Calculated properties

Within optB88-vdW//r2SCAN+rVV10, tris(acetylacetonato)rhodium adsorbed on a full inhibitor layer of aniline (bound by aniline → C6H6N* + ½ H2; 1.9 per nm²) on bare Ru(0001) slab (in-plane cell area 1.57 nm²) (remark: not checked against measurements) is found to have an energy of molecular adsorption, with negative values meaning bound of -1.17 eV. The reaction Cl* + Hf(NMe2)4 → NMe2* + HfCl(NMe2)3 (Hf(NMe2)4 = tetrakis(dimethylamido)hafnium) on HfO2(-111) (monoclinic, chlorinated, terminal Cl 2.3/nm², bridging Cl 6.9/nm²) (10 Pa gas pressure, 1.31 nm² cell) was studied in transition-state theory on rev-vdW-DF2//r2SCAN+rVV10 (remark: this method missed its lab check on sticking probabilities; a lower path may exist; includes the strain of a crowded layer), where its Arrhenius activation energy at 250 °C, relative to the adsorbed state equals 1.41 eV, its log10 of the first-order rate constant for reaction of the adsorbed species, in s⁻¹, at 250 °C equals -3.9, its log10(k_rev/s⁻¹) at 250 °C equals -2.8 and its log10 of the reactive uptake coefficient at 250 °C equals -18.1. Within transition-state theory on optB88-vdW//r2SCAN+rVV10, the reaction GaMe3 → GaMe2* + Me* (GaMe3 = trimethylgallium) at a full inhibitor layer of butanethiol (bound by BuSH → C4H9S* + ½ H2; 5.6 per nm²) on bare TiN(100) (1.78 nm² cell, gas at 10 Pa) (remark: not checked against measurements; from a constrained structure, not a true saddle; its electronic state is in doubt; the final products' energy is unknown; the inhibitors move aside, over an unknown barrier; the reference layer relaxed to a lower form; with estimated vibrations) is found to have a log10 of the site-normalized net reaction rate in s⁻¹ at 150 °C, with competing channels neglected of -41.4, a log10 of the site-normalized net reaction rate in s⁻¹ at 250 °C, with competing channels neglected of -33.8 and a log10 of the site-normalized net reaction rate in s⁻¹ at 350 °C, with competing channels neglected of -28.5. The reaction MoCl5 → MoCl4* + Cl* at a full inhibitor layer of (dimethylamino)dimethyl(3,3,3-trifluoropropyl)silane (bound by SiMe2(C2H4CF3)(NMe2) → SiC6H13NF3* + CH3*; 1.3 per nm²), less one molecule per cell, on bare W(110) (1.48 nm² cell) was studied in r2SCAN+rVV10 (remark: an unconfirmed saddle), where its Bader net atomic charge of the reacting Mo at the saddle point equals 1.31 e and its Bader net atomic charge of the reacting Cl at the saddle point equals -0.60 e. Within transition-state theory on r2SCAN+rVV10, tetrakis(dimethylamido)hafnium adsorbed on a full inhibitor layer of octylphosphonic acid (bound by OctPO3H2 + NH2* → PC8H18O3* + NH3; 4.3 per nm²) on a-Si3N4 with 4.3 NH2/nm² and 4.3 NH/nm² (10 Pa gas pressure, 1.16 nm² cell) (remark: not checked against measurements; one patch of a glass that a learned potential made; the slab has a lower form; with estimated vibrations) is found to have a log10(equilibrium coverage) of the molecularly adsorbed species at 250 °C, as a fraction of sites and with reactions neglected of -10.1. Within transition-state theory on rev-vdW-DF2//r2SCAN+rVV10, trimethylgallium adsorbed on a full inhibitor layer of (dimethylamino)trimethylsilane (bound by SiMe3(NMe2) + H* → SiC3H9* + C2H7N; 2.8 per nm²) on OH-terminated amorphous SiO2 (4.1 OH nm⁻²) (in-plane cell area 1.45 nm²) (remark: not checked against measurements; one patch of a glass that a learned potential made; the slab has a lower form; with estimated vibrations) is found to have a log10 of the molecular desorption rate constant in s⁻¹ at 150 °C of 12.7. Within r2SCAN+rVV10, the reaction Hf(MeCp)2Me2 → C14H19Hf* + H* (by C-H scission; Hf(MeCp)2Me2 = dimethylbis(methylcyclopentadienyl)hafnium) on amorphous MoO3 slab with a surface OH density of 4.1 per nm², modeling the native oxide on molybdenum (in-plane cell area 1.46 nm²) (remark: an unconfirmed saddle; one patch of a glass that a learned potential made) is found to have a Bader net atomic charge of the reacting Mo at the saddle point of 2.52 e, a Bader net atomic charge of the reacting O at the saddle point of -1.03 e, a Bader net atomic charge of the reacting C at the saddle point of -0.89 e and a Bader net atomic charge of the reacting H at the saddle point of 0.54 e. The reaction Hf(NMe2)4 → C8H23HfN4* + H* (by C-H scission; Hf(NMe2)4 = tetrakis(dimethylamido)hafnium) at a full inhibitor layer of butanoic acid (bound by nPrCOOH → C4H7O2* + ½ H2; 6.1 per nm²) on bare Cu(111) slab (10 Pa gas pressure, 1.48 nm² cell) was studied in transition-state theory on rev-vdW-DF2//r2SCAN+rVV10 (remark: not checked against measurements; a surface atom is drawn up, over an unknown barrier; from a constrained structure, not a true saddle; the final products' energy is unknown; with estimated vibrations), where its log10 of the site-normalized net reaction rate in s⁻¹ at 150 °C, with competing channels neglected equals -44.8, its log10 of the site-normalized net reaction rate in s⁻¹ at 250 °C, with competing channels neglected equals -37.3 and its log10 of the site-normalized net reaction rate in s⁻¹ at 350 °C, with competing channels neglected equals -32.2. Within rev-vdW-DF2//r2SCAN+rVV10, the reaction MoF6 → MoF4* + F* + F* at a full inhibitor layer of butanal (bound by butanal → C4H7O* + ½ H2; 5.9 per nm²), less one molecule per cell, on bare Mo(110) slab (in-plane cell area 1.54 nm²) (remark: not checked against measurements; from a constrained structure, not a true saddle; the inhibitors move aside, over an unknown barrier; the top may be a constrained point on the way into the layer) is found to have a transition-state energy relative to the separated reactants of -0.77 eV. Within ωB97M-V//r2SCAN+rVV10, the reaction Si-H* + MoO2(acac)2 → Si-MoO2(acac)* + Hacac (MoO2(acac)2 = bis(acetylacetonato)dioxomolybdenum) on H-terminated Si(100)-(2×1), one H per surface dimer atom (in-plane cell area 2.36 nm²) (remark: not checked against measurements) is found to have a reaction energy to the adsorbed products, relative to the separated reactants of 0.16 eV, a reaction energy between isolated reactants and isolated products of 0.87 eV and a byproduct desorption energy, E_des of 0.71 eV.